First-principles data

RPBE gives TiSi2O6 [C2] (on the lattice of Si2GeO6) a calculated E_gap of 4.3 eV.